Computed values

Ga<sub>4</sub>NP<sub>2</sub>As [#156] by optPBE-vdW => average DOS within approximately ±0.2 eV of the Fermi level 0.068 states/eV per atom
PtTiSe<sub>4</sub> [#10], constrained to the TiPtS<sub>4</sub> lattice by r2SCAN+D3(BJ) => average DOS within approximately ±0.2 eV of the Fermi level 0.177 states/eV per atom
Ga<sub>2</sub>GeN [#194], P = 12 GPa by LDA (VWN) => average DOS within approximately ±0.2 eV of the Fermi level 0.322 states/eV per atom
BiInCuCo<sub>3</sub> [#156] by AM05 => average DOS within approximately ±0.2 eV of the Fermi level 0.847 states/eV per atom, DOS spin polarization near E<sub>F</sub> 14.58 %, maximum site-projected spin moment 0.428 μ_B
AlCd<sub>4</sub>Hf<sub>5</sub> [#123] by DFT-PBEsol => average DOS within approximately ±0.2 eV of the Fermi level 0.880 states/eV per atom
InPd<sub>2</sub>Ta [#123] by DFT-HSE06 => average DOS within approximately ±0.2 eV of the Fermi level 0.408 states/eV per atom, mean Fermi velocity ⟨v<sub>F</sub>⟩ 5.166 10⁵ m/s
Hf<sub>4</sub>MgN<sub>5</sub> [#87], +1.5% strain along [001], no Poisson relaxation by DFT-PBEsol => average DOS within approximately ±0.2 eV of the Fermi level 0.212 states/eV per atom, strain energy per atom 4.338 meV per atom, applied uniaxial stress (σ > 0 for tension) 8.280 GPa
GeSiC [#46], P = 3 GPa by BEEF-vdW => average DOS within approximately ±0.2 eV of the Fermi level 0.386 states/eV per atom
ZrIrSi [P-62m] by HISS => average DOS within approximately ±0.2 eV of the Fermi level 0.305 states/eV per atom
L12 Ni3Pt [Pm-3m] by DFT (LDA) => average DOS within approximately ±0.2 eV of the Fermi level 1.730 states/eV per atom, DOS spin polarization near E<sub>F</sub> -51.60 %, maximum site-projected spin moment 0.555 μ_B
HfTiVSe6 [Cm], +1.5% uniaxial strain along [010] by r2SCAN+D3(BJ) => average DOS within approximately ±0.2 eV of the Fermi level 0.372 states/eV per atom, DOS spin polarization near E<sub>F</sub> 60.22 %, maximum site-projected spin moment 1.484 μ_B, strain energy per atom 1.329 meV per atom, applied uniaxial stress (σ > 0 for tension) 1.358 GPa
anti-CdI2-type Ti<sub>2</sub>O, +1% [0001] uniaxial strain by DFT-r2SCAN => average DOS within approximately ±0.2 eV of the Fermi level 0.335 states/eV per atom, mean Fermi velocity ⟨v<sub>F</sub>⟩ 4.140 10⁵ m/s, strain energy per atom 1.165 meV per atom, applied uniaxial stress (σ > 0 for tension) 3.109 GPa